K2Hg3Se4 (Pbcn): theory against experiment

Density
- calculated, r²SCAN+rVV10: 6.34 g/cm³
- expt.: 6.42 g/cm³ (orthorhombic, 153 K, X-ray density)